First-principles data

When a molybdenum dopant on a titanium site in rhombohedral BaTiO3 is calculated with r2SCAN (remark: the spin is unsure), the Mo site-projected magnetic moment inside the PAW augmentation sphere, defect charge -1 is 2.03 Bohr magnetons.